DFT results

* Y2C (diyttrium carbide) in Fd-3m, cubic, (001)-oriented surface, 7.7 Å film: r2SCAN+SOC density of states within about 0.2 eV of the Fermi level 0.589 states/eV per atom